DFT results

YScN2 (P3m1, trigonal)
functional: PET-OMat-S (machine-learned potential)
formation energy from the elements: -1.8 eV per atom